First-principles data

r2SCAN meta-GGA predicts that interstitial carbon diffusion in MoN (Pnma, orthorhombic) (kick-out configuration with C in place of N at the energy minimum, taken at the highest saddle for 3D migration, with 2 N and 3 Mo around C) has a nearest C–N separation of 1.80 angstrom, a nearest C–Mo separation of 1.83 angstrom, a C offset from the nearest ideal Mo position of 1.31 angstrom and a C jump distance of 2.59 angstrom.